First-principles data

PbSnNb₆ in Pm3̄ by PBEsol (remark: doubtful: the cell and its end members may not have kept one structure) -> energy of mixing from Nb3Sn and Nb3Pb in the Pm-3n structure -0.706 meV/atom